Simulation summary

the reaction COH* → CO* + H* on Si-terminated tetragonal MoSi2(112); harmonic transition-state theory on RPBE//rev-vdW-DF2; 200 °C forward rate constant, log10(k/s⁻¹) 5.4; 300 °C forward rate constant, log10(k/s⁻¹) 6.7; 400 °C forward rate constant, log10(k/s⁻¹) 7.6; log10 of the reverse rate constant in s⁻¹ at 300 °C, per site at unit coverages 0.8
(0001) surface of rhenium carrying 3.8 F per nm² on the terrace, etch step *ReF2 + *F → ReF3(g) (the Re is an adatom, and takes F from the terrace), in-plane supercell area: 1.05 nm2; RPBE//r2SCAN+rVV10 (remark: not checked against measurements; a structure isn't fully relaxed); reverse reaction barrier with the products still adsorbed 0.42 eV
bare TiN(100) vs. a-SiO2, σ(OH) = 4.1 nm⁻², initial uptake of (benzene)(1,3-cyclohexadiene)ruthenium after the inhibitor acetylacetone (enol) (100 Pa; a full layer wherever it stays), under 10 Pa of precursor; transition-state theory on optB88-vdW//r2SCAN+rVV10 (no better than guessing on published processes) (remark: r2SCAN+rVV10 missed its lab check on sticking probabilities; first steps on ideal surfaces, not a film's selectivity; one patch of a glass that a learned potential made; the limits are for a further step that takes 1 s or no time; the slab has a lower form; this approach missed its lab check on selectivity; uptake on SiO2 may be too low; uptake on TiN(100) may be too low); lower-bound estimate of the decadic logarithm of the uptake-rate ratio of TiN(100) to SiO2 at 150 °C -61.0; lower-bound estimate of the decadic logarithm of the uptake-rate ratio of TiN(100) to SiO2 at 250 °C -49.7; lower-bound estimate of the decadic logarithm of the uptake-rate ratio of TiN(100) to SiO2 at 350 °C -41.7; log10 of the TiN(100)/SiO2 uptake rate ratio, upper limit, at 150 °C -59.9; log10 of the TiN(100)/SiO2 uptake rate ratio, upper limit, at 250 °C -45.8; log10 of the TiN(100)/SiO2 uptake rate ratio, upper limit, at 350 °C -36.1
hydrogen-terminated silicon (111) with one Si-H bond per top-layer atom, etch step (*Si)Ge(OH)3 + HCl(g) → *SiH + GeCl(OH)3(g) (HCl breaking the last Ge-Si back bond), lateral cell size: 1.15 nm²; HSE06-D3(BJ)//r2SCAN+rVV10 with a CCSD(T) cluster correction (remark: r2SCAN+rVV10 missed its lab check on barriers); activation barrier relative to the adsorbed reactants 1.93 eV; TS energy relative to isolated reactants 1.59 eV; E(TS) − E(adsorbed products) 1.95 eV
α-cristobalite SiO2(101) with 4.9 single silanols per nm², etch step (*O)3Si(OH) + HCOOH(g) → (*O)2Si(OCHO)(OH) + *OH (HCOOH breaking the Si-O back bond), 1.63 nm² cell; HSE06-D3(BJ)//r2SCAN+rVV10 with a ωB97M-V cluster correction (remark: r2SCAN+rVV10 missed its lab check on barriers); activation barrier relative to the adsorbed reactants 1.65 eV; TS energy relative to isolated reactants 0.85 eV; activation energy of the reverse reaction 0.20 eV; overall activation barrier ΔE‡ (largest uphill difference between any state and a subsequent one) 1.65 eV
clean NiSi(010) (Pnma setting, b the shortest axis), C atom (in CF; bonded to F, and to 2 Si and Ni of the surface) of reacted CF2 (split into CF (on Ni and Si) and F (on Si)), 0.89 nm⁻² coverage; r2SCAN ΔSCF on r2SCAN+rVV10 geometries (remark: not checked against measurements; the thin slab distorts; the surface is metastable, as it has a lower form; other products may be lower); C 1s chemical shift from carbon bonded to 2 F in the free CF2 molecule, vacuum-referenced by adding the adsorbate-free surface's work function -9.19 eV; carbon 1s chemical shift (initial-state part, relative to carbon bonded to 2 F in CF2 vapour, after adding the work function of the surface without adsorbates) -3.00 eV; screening contribution to the C 1s binding energy shift with respect to C bound to 2 F in gaseous CF2, with the work function of the adsorbate-free surface added -6.19 eV
reactant complex of the gas-phase ligand exchange WH2Cp2 + Zn(C2H5)2 → WH(C2H5)Cp2 + ZnH(C2H5), total electron spin 0; PW6B95-D3(BJ)//ωB97X-D3(BJ) (remark: not checked against measurements); enthalpy minus the summed enthalpies of the isolated reactants, all at 298 K -47.7 kJ/mol
bare W(110), reaction HfCl4 → HfCl3* + Cl* at a full inhibitor layer of 1,2,4-triazole (bound by triazole → C2H3N3*; 2.7 per nm²), less one molecule per cell,, 1.48 nm² cell; optB88-vdW//r2SCAN+rVV10 (remark: not checked against measurements; an unconfirmed saddle); ETS relative to the separated reactants -2.87 eV; activation energy from the adsorbed state 0.16 eV; ΔETS = ETS(with inhibitor) − ETS(without inhibitor), best site on each surface -0.43 eV